DFT (PBEsol) run on silicon adatom on molybdenum (100) finished: distance to the nearest Mo atom (at its lowest site) = 2.51 Å, height above the clean surface's outermost atom (at its lowest site) = 1.19 Å, Bader charge (at its lowest site) = -0.47 e, magnitude of its Hirshfeld spin moment (at its lowest site) = 0.00 μB